| formula | case | method | remark | result |
|---|---|---|---|---|
| Co substitution for Si at the (113) TB of C54 TiSi₂ | substituted atom: Si, distance to boundary plane: 0.9 Å, area per solute: 0.72 nm², axis convention: a < b < c | r²SCAN | not checked against measurements | segregation energy relative to a substitutional site in bulk TiSi₂ (negative = favorable segregation) -2.51 eV |
| Ni substituting for Ti at the coincidence interface of C54 TiSi2(001) with Si-terminated 3C-SiC(111) | one solute atom per 0.59 nm², matched at 3:7 surface cells, rotated by 10.7°, SiC strained by 1.6% and 1%, with a the shortest axis and c the longest | RPBE | not checked against measurements; an idealized interface, with no sites tried inside the SiC | impurity segregation energy at the most favourable site with respect to a substitutional lattice site in bulk TiSi₂ (negative = exothermic) -1.46 eV |
| S substituting for Ti at the coincidence interface of C54 TiSi2(001) with N-terminated TiN(111) | substituting for Ti 1.9 Å from the interface plane, one solute atom per 1.38 nm², matched at 7:19 surface cells, rotated by 4.2°, TiN strained by -3.1% and -3.6%, with a the shortest axis and c the longest | r²SCAN | not checked against measurements; an idealized interface, with no sites tried inside the TiN; may depend strongly on the coverage; the solute relaxes over 1 Å off that site | segregation energy relative to a substitutional site in bulk TiSi₂ (negative = favorable segregation) -1.76 eV |
| S in place of Ti at the coincidence-lattice heterointerface of C54 TiSi₂(001) and body-centred cubic Ta(110) | substituting for Ti 0.8 Å from the interface plane, one solute atom per 1.18 nm², matched at 6:15 surface cells, rotated by 10.7°, Ta strained by 1.6% and 0.2%, with a the shortest axis and c the longest | r²SCAN | not checked against measurements; an idealized interface, with no sites tried inside the Ta; the solute relaxes over 1 Å off that site | segregation energy relative to a substitutional site in bulk TiSi₂ (negative = favorable segregation) -2.45 eV |